First-principles data

Compound; Symmetry; System; Method; Average distance from S to its 2 nearest neighbors [Å]
Ga2Al2Se3S3; P1; 2 + 2 superlattice; GGA-PBE; 2.297